Simulation summary

## bare cubic TaN(100), distorted versus amorphous HfO2 with 6.7 OH per nm², initial uptake of MoO2Cl2 with no inhibitor, precursor at 10 Pa
transition-state theory on rev-vdW-DF2//r²SCAN+rVV10 (no better than guessing on published processes) results
remark: this method missed its lab check on sticking probabilities; first steps on ideal surfaces, not a film's selectivity; one patch of a glass that a learned potential made; this approach missed its lab check on selectivity; uptake on TaN(100) may be too high
decimal log of the ratio of uptake rates on TaN(100) and on HfO₂ at 250 °C: 0.0
decimal log of the ratio of uptake rates on TaN(100) and on HfO₂ at 400 °C: 0.1
decimal log of the ratio of uptake rates on TaN(100) and on HfO₂ at 550 °C: 0.4